r²SCAN predicts that a Ga atom (bonded to 4 O; 3.50 Å from the defect) at interstitial H (charge -1; as H on metal; nearest metals Zn at 1.6 Å, Zn at 1.8 Å, Ga at 2.6 Å, Zn at 2.7 Å and In at 3.2 Å) in InGaZnO4 (amorphous) (remark: such values missed their lab check; a learned potential made the glass; usually not the lowest form at this charge; the sign means little, as η is near 1) has a ⁷¹Ga quadrupolar coupling constant C_Q of -17.2 MHz and an EFG asymmetry parameter η of 0.93.